We ran rev-vdW-DF2//r2SCAN+rVV10 on the etch step *Ta + *OH + HF(g) + NH3(g) → *Ta-F + H2O(g) + NH3(g) (HF turning OH into H2O, with NH3 as the proton's relay) on amorphous Ta2O5 with 4.7 OH per nm² (at a site with one Ta that starts bonded to O at 1.88, O at 1.89, O at 1.90, O at 1.91 and O at 2.05 Å, 1.27 nm² cell) (remark: not checked against measurements; a better way to the gas may need less; one patch of a glass that a learned potential made; the surface is metastable, as it has a lower form) and found that its energy to remove the two co-adsorbed product molecules to the gas phase is 1.48 eV.

We ran HSE06-D3(BJ)//r2SCAN+rVV10 on the etch step *Ga + *NH2 + HF(g) + H2O(g) → *Ga-F + H2O(g) + NH3(g) (HF turning NH2 into NH3, with H2O as the proton's relay) on GaN(0001) with three NH2 and one NH3 per four top-layer Ga atoms, one on each (1.05 nm² cell) (remark: not checked against measurements; includes a rearrangement after desorption; the polar slab has an unscreened field) and found that its co-desorption energy of the two gaseous products is -1.12 eV.